Simulation summary

GGA-PBEsol predicts that beta-Li2BeSiO4 (uniaxial strain ε = +2.25% along [010]) has a calculated minimum direct energy gap of 6.123 eV.
revPBE predicts that SnPbS2 (space group P4/mmm) has a cell volume per atom of 26.9 Å³/atom.
PBE+D3(BJ) gives MoReS2Se2 (space group P-6m2) a magnetic moment per atom of 0.08 Bohr magnetons per atom.
GGA-PBE predicts that SnSiO4 (space group P-3m1) has an electron effective mass of 0.43 m0.
RPBE predicts that TlAlPAs (space group P3m1) (remark: without LO-TO splitting) has a highest Γ-point phonon frequency of 343 cm-1.
r²SCAN predicts that SnGe3O8 (space group P2) (-2% uniaxial strain along [001]) has a cell volume per atom of 9.8 Å³/atom.
PBE+D3(BJ) gives SbSeI (space group Pnma) (uniaxial strain ε = +0.5% along [100]) a longest I bond length in the first coordination shell of 3.151 Å and an average strain perpendicular to the loading direction of -0.123 %.
PET-MAD-S 1.6 (machine-learned potential) gives InGa5Al2P8 (space group Cm) a Voigt–Reuss–Hill shear modulus of 46.25 GPa and a Young's modulus (Voigt–Reuss–Hill average) of 115.8 GPa.
GGA-PBE gives Mn6PtNi5 (space group P2/m) (-3.6% isotropic strain within the (010) plane) a longest Pt bond length in the first coordination shell of 3.096 Å and a (010) out-of-plane strain of 6.816 %.
MACE-MPA-0 (machine-learned potential) predicts that Au5Ga (space group R32) (+1% isotropic strain within the (11-20) plane) has a strain energy of 0.292 meV per atom and a mean in-plane normal stress in the tension-positive convention of 0.260 GPa.
GGA-PBEsol gives Fe2AsBr (space group P-6m2) (spins alternating (10-10) planes) a magnetic moment per atom of 0.00 Bohr magnetons per atom.
GGA-PBEsol predicts that Cd2SeTe (space group R3m) has a calculated minimum direct energy gap of 0.147 eV.
MACE-MPA-0 (machine-learned potential) predicts that spinel Y2CdSe4 (space group Fd-3m) has a cell volume per atom of 29.9 Å³/atom.
In experiments on NaF (Fm-3m), the bulk modulus is 48.2 GPa (300 K, adiabatic). LDA gives rock-salt NaF (space group Fm-3m) a bulk modulus K of 61 GPa.
PBE+D3(BJ) predicts that Hf2Br3Cl3 (space group Cm) (+1% isotropic strain within the (001) plane) has a cell volume per atom of 26.6 Å³/atom.
As measured, NbN (hexagonal) has a formation enthalpy of -56.8 kcal/mol. optB88-vdW predicts that NbN (space group P6_3mc) (remark: doubtful: it includes the strain energy of another functional's geometry) has a formation enthalpy of -0.94 eV atom⁻¹.